crystal & space group & method & remark & highest zone-center phonon frequency [cm⁻¹] \\
\hline
K₄Pd₃AuPb₄ & C222 & SevenNet-0 (machine-learned potential) & without LO-TO splitting & 139 \\